DFT results

Al₈N₂P₄SbAs in Amm2, orthorhombic / r²SCAN-L (remark: doubtful: it includes the strain energy of another functional's geometry) / energy relative to the composition-weighted average of Al₄NP₂As and Al₄NP₂Sb in their Pmm2 forms 5.752 meV atom⁻¹